Task: estimate the DFT (PBEsol) result for the (110) surface of VNi2Al [Fm-3m] (6.1 Å film).
Answer: density of states within about 0.2 eV of the Fermi energy 1.204 states/eV per atom

Q: What does HISS give for the (101) tetragonal Al₃Ni₂Rh surface [P4/mmm] (13.8 Å thick)?
A: The density of states within about 0.2 eV of the Fermi energy is 0.289 states/eV per atom.

Q: What does DFT (PBEsol) give for the (100) tetragonal Ni₂Hf₂Mg surface [P4/mbm] (7.2 Å thick)?
A: The density of states within about 0.2 eV of the Fermi energy is 0.805 states/eV per atom.

Q: What does DFT-LDA give for the (001) tetragonal SnTi₂ surface [I4/mmm] (4.5 Å thick)?
A: The density of states within about 0.2 eV of the Fermi energy is 1.915 states/eV per atom.

Q: What does DFT (PBEsol) give for Au5Sn4 [I4/m]?
A: The density of states within about 0.2 eV of the Fermi energy is 0.420 states/eV per atom.

Task: estimate the DFT-LDA result for the (101̄0) Ni3Sn-type Pt₃U surface (9.8 Å thick).
Answer: density of states within about 0.2 eV of the Fermi energy 1.816 states/eV per atom, spin polarisation of the electronic states near the Fermi level 72.43 % and maximum local spin moment 1.428 μB

Q: What does DFT (PBEsol) give for a slab cut parallel to the (112̄0) plane of AuBaGe (thickness t ≈ 9 Å (ordered-cell indices))?
A: The density of states within about 0.2 eV of the Fermi energy is 1.000 states/eV per atom.

Task: estimate the r²SCAN+SOC result for the (101̄0) rhombohedral Ga₂IrBa surface [R3̄m] (12.3 Å thick).
Answer: density of states within about 0.2 eV of the Fermi energy 0.534 states/eV per atom

Task: estimate the optB86b-vdW result for the (100) tetragonal Al₃PdSr surface [I4mm] (6.5 Å thick) (remark: doubtful).
Answer: density of states within about 0.2 eV of the Fermi energy 0.509 states/eV per atom

Task: estimate the DFT (PBEsol) result for the (100) orthorhombic Sn₃Ge₅C₂ surface [Imm2] (7.7 Å thick).
Answer: density of states within about 0.2 eV of the Fermi energy 0.264 states/eV per atom

Q: What does v2-sregTM give for the (100) tetragonal GaBa surface [I4/mmm] (14.6 Å thick)?
A: The density of states within about 0.2 eV of the Fermi energy is 1.021 states/eV per atom.

Task: estimate the rVV10 result for a 2D form of monoclinic TiCl₃ (titanium trichloride) [C2/c] (2-layer-thick film).
Answer: density of states within about 0.2 eV of the Fermi energy 0.329 states/eV per atom, spin polarisation of the electronic states near the Fermi level 99.76 % and maximum local spin moment 0.803 μB

Q: What does HISS give for the (100) tetragonal Al₂Hf₃ surface [P4₂/mnm] (7.5 Å thick)?
A: The density of states within about 0.2 eV of the Fermi energy is 0.721 states/eV per atom.

Task: estimate the r2SCAN meta-GGA result for the (001) monoclinic Mo₈W₂Ta surface [C2/m] (5.9 Å thick).
Answer: density of states within about 0.2 eV of the Fermi energy 0.963 states/eV per atom

Task: estimate the r2SCAN meta-GGA result for the (110) monoclinic InZn₂Y₈ surface [C2/m] (9.6 Å thick).
Answer: density of states within about 0.2 eV of the Fermi energy 1.184 states/eV per atom

Task: estimate the optB88-vdW result for hexagonal Cu₂BaSi [P6₃/mmc].
Answer: density of states within about 0.2 eV of the Fermi energy 0.401 states/eV per atom

Q: What does HSE06 hybrid DFT give for the (100) tetragonal Au₄LaBa surface [I4̄m2] (4.2 Å thick)?
A: The density of states within about 0.2 eV of the Fermi energy is 0.494 states/eV per atom.

Task: estimate the DFT (PBEsol) result for the (101̄0) trigonal Cr₄Mo₂V₃ surface [P3̄m1] (10.8 Å thick).
Answer: density of states within about 0.2 eV of the Fermi energy 0.863 states/eV per atom

Task: estimate the r²SCAN+SOC result for the (010) orthorhombic TiZrHf₂N₂ surface [Amm2] (7.5 Å thick).
Answer: density of states within about 0.2 eV of the Fermi energy 0.757 states/eV per atom

Task: estimate the r2SCAN meta-GGA result for the (100) tetragonal Rh₂UGe₂ surface [P4/nmm] (6.2 Å thick) (remark: not the ground state).
Answer: density of states within about 0.2 eV of the Fermi energy 1.148 states/eV per atom and spin polarisation of the electronic states near the Fermi level -5.64 %

Q: What does BEEF-vdW give for the (100) orthorhombic TiZr₂N surface [Immm] (9.9 Å thick)?
A: The density of states within about 0.2 eV of the Fermi energy is 0.939 states/eV per atom.

Q: What does HSE06 hybrid DFT give for the (110) tetragonal Ru₄NbY₃ surface [P4/mmm] (6.9 Å thick)?
A: The density of states within about 0.2 eV of the Fermi energy is 0.684 states/eV per atom.

Q: What does HSE03 give for the (110) cubic BiInAg surface [F4̄3m] (9.6 Å thick) (remark: doubtful)?
A: The density of states within about 0.2 eV of the Fermi energy is 0.494 states/eV per atom.

Q: What does DFT (PBEsol) give for V5Se2S2 [C2/m]?
A: The density of states within about 0.2 eV of the Fermi energy is 0.655 states/eV per atom.